crystal  space group  method  average vacancy-set energy [eV]
orthorhombic Zr₃Nb₂MnGe₃  #59  r²SCAN  2.47
cubic Dy₅Zr₃Ir₂Al₂  #216  r²SCAN  1.88